Calculations on the FeCo2B(010) surface in Pnma (16.3 Å thick film) with PBEsol yield a γ_surf of 3.31 J/m².
Calculations on the Ag2Cu3(100) surface in P4/mmm (9.8 Å thick film) with EAM (force field) yield a γ_surf of 1.19 J/m².
With LDA, we obtain for the RbMgRhCl6(11-20) surface in P312 (12.5 Å thick film) (remark: doubtful: it includes the strain energy of another functional's geometry) a γ_surf of 0.45 J/m².
Calculations on the V4GaGe(101) surface in P4/mmm (11.7 Å thick film) with PBEsol yield a γ_surf of 2.77 J/m².
Calculations on the Nb6VPt(100) surface in I4/mmm (6.8 Å thick film) with r²SCAN+SOC (remark: doubtful: it includes the strain energy of another functional's geometry) yield a γ_surf of 2.35 J/m².
With r2SCAN, we obtain for the Ti3Ru2(110) surface in P4/mmm (8.6 Å thick film) a γ_surf of 2.48 J/m².
Calculations on the Pd2Bi(010) surface in Cmc2_1 (18.2 Å thick film) with MS-B86bl (remark: doubtful: it includes the strain energy of another functional's geometry) yield a γ_surf of 0.83 J/m².
With PBEsol, we obtain for the Sr3In2Sn2(010) surface in Immm (9.8 Å thick film) a γ_surf of 0.76 J/m².
With r²SCAN+D3(BJ)-ATM, we obtain for the HfVO4(010) surface in P2/c (5.1 Å thick film) (remark: doubtful: it includes the strain energy of another functional's geometry) a γ_surf of 0.96 J/m².
Calculations on the cryolite-type sodium hexafluoroscandate(001) surface (12.2 Å thick film) with r2SCAN yield a γ_surf of 0.50 J/m².
Calculations on the Li8Pb3(110) surface in C2/m (12.1 Å thick film) with r2SCAN yield a γ_surf of 0.73 J/m².
With HSEsol, we obtain for the (11-20) surface of V4N2PAs in P-6m2 (4.5 Å film) (remark: doubtful: it includes the strain energy of another functional's geometry) a γ_surf of 1.74 J/m².
With HSE06, we obtain for the IrAsTe(001) surface in P2_13 (12.3 Å thick film) a γ_surf of 1.22 J/m².
With LDA, we obtain for the ScNi2Sb(110) surface in Fm-3m (4.4 Å thick film) a γ_surf of 1.41 J/m².
Calculations on the MgPt3(111) surface in Pm-3m (11.3 Å thick film) with PET-OMat-S (machine-learned potential) yield a γ_surf of 1.37 J/m².
With HSE06, we obtain for the Cd6SSe5(10-10) surface in P31m (12.8 Å thick film) a γ_surf of 0.28 J/m².
With r²SCAN+SOC, we obtain for the Mg5La6Ag(100) surface in Cmmm (8.2 Å thick film) (remark: doubtful: it includes the strain energy of another functional's geometry) a γ_surf of 0.81 J/m².
With SevenNet-0 (machine-learned potential), we obtain for the (100) surface of Ti2IrSi2 in P4/mbm (12.2 Å film) a γ_surf of 1.82 J/m².
Calculations on the Ti3TaW4(100) surface in Cmm2 (4.7 Å thick film) with r2SCAN yield a γ_surf of 2.89 J/m².
Calculations on the (10-10) surface of PbCdSe2 in P63mc (3.7 Å film) with rSCAN (remark: doubtful: it includes the strain energy of another functional's geometry) yield a γ_surf of 0.28 J/m².
Calculations on the V4Fe5Ga(110) surface in P4/mmm (8.0 Å thick film) with PET-OMat-S (machine-learned potential) yield a γ_surf of 2.19 J/m².
With HSE06, we obtain for the (110) surface of MnFeCoPd in P4mm (7.7 Å film) (remark: doubtful: it includes the strain energy of another functional's geometry) a γ_surf of 1.28 J/m².
Calculations on the In4SbTe3(100) surface in I4/mmm (15.3 Å thick film) with HSE06 (remark: doubtful: it includes the strain energy of another functional's geometry) yield a γ_surf of 0.23 J/m².
Calculations on the CaYAgS3(010) surface in P2_1/m (7.8 Å thick film) with HSEsol (remark: doubtful: it includes the strain energy of another functional's geometry) yield a γ_surf of 0.77 J/m².
Calculations on the (110) surface of La2Ti2O7 in C2/m (11.6 Å film) with r2SCAN yield a γ_surf of 0.83 J/m².
With r2SCAN, we obtain for the RhBi4(110) surface in P4/nbm (6.6 Å thick film) a γ_surf of 0.43 J/m².
With r²SCAN+SOC, we obtain for the Rh5Pt2(100) surface in I4/mmm (6.7 Å thick film) (remark: doubtful: it includes the strain energy of another functional's geometry) a γ_surf of 2.42 J/m².
Calculations on the MnBiO4(010) surface in Cmmm (10.1 Å thick film) with r2SCAN yield a γ_surf of 0.73 J/m².
Calculations on the (11-20) surface of magnesium carbodiimide (MgCN2) in P6_3/mmc (8.1 Å thick film) with PBEsol yield a γ_surf of 0.79 J/m².
With HSE06, we obtain for the Hf2AlN(11-20) surface in R-3m (4.7 Å thick film) (remark: doubtful: it includes the strain energy of another functional's geometry) a γ_surf of 2.01 J/m².
With MACE-MPA-0 (machine-learned potential), we obtain for the (010) surface of LaSb2 in P21/c (7.3 Å film) a γ_surf of 0.52 J/m².
Calculations on the Pt2Te(0001) surface in P6_3/mmc (13.0 Å thick film) with r2SCAN yield a γ_surf of 1.96 J/m².